a-SiO₂ (4.1 OH/nm²), band of the rock of CH3 bonded to N (the lower in wavenumber of 2 such; 3 modes per cell) at the reacting site after the step O-H* + SiMe3(NMe2) → O-SiMe2(NMe2)* + CH4, 1.5 nm² cell by rev-vdW-DF2 (remark: such values missed their lab check in r2SCAN+rVV10; one small patch, and a learned potential made the glass; the product may have lower forms) => harmonic freq. (intensity-weighted avg.) 1110 cm^-1
clean (2 × 1) Si(001) surface, band of the bend of GeH bonded to three Si (2 modes per cell) at the reacting site after the step AsH3(g) → AsH2* + H* (at neighbouring atoms of two dimers in one row (bare Si and bare Ge)), 2.4 nm² cell by rev-vdW-DF2 (remark: the product may have lower forms) => harmonic freq. (intensity-weighted avg.) 526 cm^-1
2H-tungsten(IV) selenide, H at an interstitial site, 2H polytype, at the measured lattice, charge +1, D3h symmetry, local vibrational mode: the highest of 2, 2-fold degenerate by HSE06 => ν_harm 1370 cm^-1
gaseous BiH3, name: bismuth trihydride by ωB97X-D3(BJ) => vibrational wavenumber in the harmonic approximation (mode 1 out of 6, lowest first) 784 cm^-1, vibrational wavenumber in the harmonic approximation (mode 2 out of 6, lowest first) 803 cm^-1, vibrational wavenumber in the harmonic approximation (mode 3 out of 6, lowest first) 804 cm^-1, vibrational wavenumber in the harmonic approximation (mode 4 out of 6, lowest first) 1886 cm^-1, vibrational wavenumber in the harmonic approximation (mode 5 out of 6, lowest first) 1892 cm^-1, vibrational wavenumber in the harmonic approximation (mode 6 out of 6, lowest first) 1892 cm^-1
monoclinic ordered Hf₀.₅Zr₀.₅O₂ in Pc, H–vacancy complex (Hᵢ–V(O)), polar orthorhombic phase, Hf and Zr in alternate (001) planes, charge -1, at a 4-fold site of O, C1 symmetry, local vibrational mode: the 2nd highest of 2 by HSE06 at r2SCAN's lattice => ν_harm 1147 cm^-1
alpha-Al2O3 in R-3c, N on O's site next to interstitial H, charge +1, C1 symmetry, local vibrational mode: the 2nd highest of 2, a bend or wag of H across its bond to N by HSE06 at r2SCAN's lattice => ν_harm 1141 cm^-1
InGaZnO4 in P2/m, Si on Ga's site next to Si on Ga's site, Ga and Zn ordered in rows, charge +2, Ci but nearly C2h symmetry, local vibrational mode: the 5th highest of 8 by r²SCAN (remark: its lab check passed, but had no case like this) => ν_harm 846 cm^-1, mode wavenumber in the harmonic approximation when both Si atoms in the defect are ³⁰Si rather than ²⁸Si 837 cm^-1
m-hafnium dioxide, Sn–N complex (Sn(Hf)–N(O)), charge +4, at a 3-fold site of O, C1 symmetry, local vibrational mode: the 2nd highest of 2, an asymmetric O-N-O stretch by PBEsol at r2SCAN's lattice (remark: its lab check passed, but had no case like this) => ν_harm 914 cm^-1
hafnon (hafnium orthosilicate), H–B complex (Hᵢ–B(Si)), charge 0, C1 symmetry, local vibrational mode: the highest of 4, mainly a stretch of O-H by HSE06 at r2SCAN's lattice => ν_harm 3716 cm^-1
β-phase Si₃N₄ (0001) surface with areal densities of 6.0 NH₂/nm² and 6.0 NH/nm², band of the scissor of NH2 bonded to Si (3 modes per cell) at the reacting site before the step N-H* + Si(nPr)Cl3 → N-Si(nPr)Cl2* + HCl, 1.5 nm² cell by GGA-PBEsol (remark: such values missed their lab check in r2SCAN+rVV10) => harmonic freq. (intensity-weighted avg.) 1442 cm^-1
H-covered Ge(001)-2×1, with its top layer of Si, band of the bend of SiH bonded to two Ge (mixed with the bend of H bonded to two Si; the lower in wavenumber of 2 such; one mode per cell) at the reacting site after the step H* + H* → H2(g) (with both atoms from the first of two neighbouring top atoms that aren't dimerised (SiH-H and SiH-H); each site atom also has an outer H), 2.6 nm² cell by r2SCAN+rVV10 (remark: the product may have lower forms) => ν̃_harm 397 cm^-1, harmonic frequency ω of the deuterated analog (D for H) 285 cm^-1
gaseous TeO(OH)⁺, singlet, cation of: hydroxooxotellurium by ωB97X-D3(BJ) => vibrational wavenumber in the harmonic approximation (mode 1 out of 6, lowest first) 267 cm^-1, vibrational wavenumber in the harmonic approximation (mode 2 out of 6, lowest first) 510 cm^-1, vibrational wavenumber in the harmonic approximation (mode 3 out of 6, lowest first) 762 cm^-1, vibrational wavenumber in the harmonic approximation (mode 4 out of 6, lowest first) 882 cm^-1, vibrational wavenumber in the harmonic approximation (mode 5 out of 6, lowest first) 1008 cm^-1, vibrational wavenumber in the harmonic approximation (mode 6 out of 6, lowest first) 3714 cm^-1
α-gallium(III) nitride, H at an interstitial site, charge +1, C3v symmetry, local vibrational mode: the 2nd highest of 2, mostly of atoms other than the defect's H, 2-fold degenerate, in a phonon gap by HSE06 at r2SCAN's lattice (remark: its lab check passed, but had no case like this) => ν_harm 500 cm^-1
4H-carborundum, H–Ti complex (Hᵢ–Ti(Si)), 4H polytype, charge -1, Cs symmetry, local vibrational mode: the 2nd highest of 3 by r²SCAN => ν_harm 1307 cm^-1, ω_harm (defect H → D) 980 cm^-1
gaseous AlI2, name: aluminium diiodide by ωB97X-D3(BJ) => vibrational wavenumber in the harmonic approximation (mode 1 out of 3, lowest first) 71 cm^-1, vibrational wavenumber in the harmonic approximation (mode 2 out of 3, lowest first) 305 cm^-1, vibrational wavenumber in the harmonic approximation (mode 3 out of 3, lowest first) 424 cm^-1
AlN(0001) surface with 75% of the surface Al sites terminated by NH₂ and 25% by NH₃, band of the umbrella of NH3 bonded to Al (3 modes per cell), 1.0 nm² cell by GGA-PBEsol (remark: the slab has an unscreened polarization field) => harmonic freq. (intensity-weighted avg.) 1220 cm^-1
zinc blende gallium(III) arsenide in F4̄3m, H–B complex (Hᵢ–B(Ga)), charge 0, C3v symmetry, local vibrational mode: the 2nd highest of 4, a bend or wag of H across its bond to B, 2-fold degenerate by PBEsol at r2SCAN's lattice => harmonic wavenumber for a supercell of 64 lattice sites with single-k-point sampling 733 cm^-1
gaseous ZrH3, name: zirconium trihydride by ωB97X-D3(BJ) => vibrational wavenumber in the harmonic approximation (mode 1 out of 6, lowest first) 202 cm^-1, vibrational wavenumber in the harmonic approximation (mode 2 out of 6, lowest first) 655 cm^-1, vibrational wavenumber in the harmonic approximation (mode 3 out of 6, lowest first) 656 cm^-1, vibrational wavenumber in the harmonic approximation (mode 4 out of 6, lowest first) 1634 cm^-1, vibrational wavenumber in the harmonic approximation (mode 5 out of 6, lowest first) 1635 cm^-1, vibrational wavenumber in the harmonic approximation (mode 6 out of 6, lowest first) 1675 cm^-1
2H-WS2 in P63/mmc, Cl on S's site next to N on S's site, 2H polytype, at the measured lattice, charge 0, C3v symmetry, local vibrational mode: the 3rd highest of 3, mostly of atoms other than the defect's N, in a phonon gap by HSE06 (remark: its lab check passed, but had no case like this) => ν_harm 203 cm^-1
hydroxylated (010) surface of β-Ga₂O₃ with terminal and bridging OH densities of 5.8 and 5.8 nm⁻² respectively, band of the torsion of OH bonded to Ga (the higher in wavenumber of 2 such; 2 modes per cell), 1.4 nm² cell by r2SCAN+rVV10 (remark: such values missed their lab check in r2SCAN+rVV10; noisy force constants) => harmonic freq. (intensity-weighted avg.) 695 cm^-1, harmonic frequency ω of the deuterated analog (D for H) 499 cm^-1
hydroxylated bixbyite In2O3(111), with 3.4 bridging OH per nm², band of the symmetric Si-C stretch of CH3 bonded to Si (one mode per cell) at the reacting site after the step O-H* + SiMe3(NMe2) → O-SiMe3* + HNMe2, 1.8 nm² cell by r2SCAN+rVV10 (remark: such values missed their lab check in r2SCAN+rVV10; noisy force constants; the product may have lower forms) => ν̃_harm 612 cm^-1, harmonic frequency ω of the deuterated analog (D for H) 544 cm^-1
Si0.5Ge0.5(100), with OH on each dimer's Si and H on its Ge, on alternate sides of the row, band of the bend of GeH bonded to three Si (mixed with the bend of GeH bonded to two Ge and Si; 2 modes per cell), 1.2 nm² cell by r2SCAN+rVV10 (remark: one random arrangement of the alloy) => harmonic freq. (intensity-weighted avg.) 562 cm^-1, harmonic frequency ω of the deuterated analog (D for H) 403 cm^-1
gaseous Ir(NH2)⁻, doublet, anion of: amidoiridium by ωB97X-D3(BJ) => vibrational wavenumber in the harmonic approximation (mode 1 out of 6, lowest first) 593 cm^-1, vibrational wavenumber in the harmonic approximation (mode 2 out of 6, lowest first) 716 cm^-1, vibrational wavenumber in the harmonic approximation (mode 3 out of 6, lowest first) 832 cm^-1, vibrational wavenumber in the harmonic approximation (mode 4 out of 6, lowest first) 1552 cm^-1, vibrational wavenumber in the harmonic approximation (mode 5 out of 6, lowest first) 3385 cm^-1, vibrational wavenumber in the harmonic approximation (mode 6 out of 6, lowest first) 3466 cm^-1
gaseous SiFBr⁺, doublet, cation of: bromofluorosilylene by ωB97X-D3(BJ) => vibrational wavenumber in the harmonic approximation (mode 1 out of 3, lowest first) 208 cm^-1, vibrational wavenumber in the harmonic approximation (mode 2 out of 3, lowest first) 488 cm^-1, vibrational wavenumber in the harmonic approximation (mode 3 out of 3, lowest first) 1019 cm^-1